First-principles data

Calculations on Mg<sub>2</sub>OSe (Pmmn) with an optimally tuned hybrid (PBE-based) yield a tuned share of exact exchange at short range of 36.9 % and a spread of the Wannier function that it's tuned on of 2.23 Å².
With r2SCAN, we obtain for Fe<sub>7</sub>Pd<sub>6</sub> (Pbam) a net magnetic moment of 1.71 μB/atom.
Calculations on ZnAlReO<sub>3</sub>N (P-4m2) with r2SCAN yield a density of 7.92 g/cm³, an energy above competing phases of -28 meV/atom and a cohesive energy of 5.61 eV/atom.
With HSE06 with spin-orbit coupling, we obtain for Be<sub>3</sub>AlAsTe<sub>3</sub> (P3m1) a calculated band gap of 2.19 eV.
Calculations on Pb<sub>2</sub>Hf<sub>5</sub>N<sub>4</sub> (P-6m2) with r2SCAN yield a density of 12.79 g/cm³, an energy above competing phases of 64 meV/atom, a cohesive energy of 6.51 eV/atom and a states at Fermi level of 0.32 per eV per atom.
Calculations on Sr2GaSbO6 (I4/m) with HSEsol yield a formation energy of -2.40 eV/atom.
Calculations on Cs<sub>2</sub>Li<sub>2</sub>CuGaSe<sub>4</sub> (C222) with DD-RSH-CAM with spin-orbit coupling yield a calculated band gap of 3.61 eV.
Calculations on BeIn<sub>15</sub>As<sub>15</sub>Se (R3m) with HSEsol yield a density of 5.67 g/cm³ and an energy above competing phases of 27 meV/atom.
Calculations on RbK2NaIn4O8 (R-3m) with r2SCANh yield a formation energy of -1.80 eV/atom.
With r2SCAN, we obtain for the (0001) surface of Sc4N3H3 (P-3m1) a surface energy of 0.88 J/m2.
With r2SCAN, we obtain for the (10-14) face of HfTaN<sub>3</sub> (R-3) a surface energy of 1.82 J/m2.
Calculations on the H<sub>i</sub> defect in ruthenium monoboride (I4<sub>1</sub>md) with r2SCAN yield a binding energy of one added H atom of -0.66 eV, a volume that one added H atom takes up of 2.7 Å³ and a change of the cell's net moment with one H atom added of 0.00 μB.